Simulation summary

DFT-r2SCAN predicts that interstitial H in Cu [Fm-3m] (most stable site, H next to 6 Cu) has a shortest H-Cu distance of 1.83 Å and a distance of H from the nearest ideal Cu site of 1.79 Å.